DFT results

bixbyite In2O3 (space group Ia-3, no. 206), vanadium incorporated on the In sublattice, C2 site of the In sublattice, net charge +2 by DFT (PBEsol) → on-site force constant of V along the softest direction 23.9 eV/Å², middle eigenvalue of the on-site force-constant matrix of V 27.4 eV/Å², maximum principal value of the onsite force-constant tensor Φ_ii of the vanadium atom 31.3 eV/Å²
3C-SiC (space group F-43m), V on Si's site, charge +1 by DFT (r2SCAN) → onsite force constant Φ_ii of the vanadium atom along any direction 28.0 eV/Å²
zinc-blende Ge0.5Si0.5 (space group F-43m, no. 216), vanadium incorporated on the Ge sublattice, ordered cell, defect charge -1, 2S = 2 by DFT (PBEsol) (remark: from a small supercell, whose images affect the defect strongly) → onsite force constant Φ_ii of the vanadium atom along any direction 12.0 eV/Å²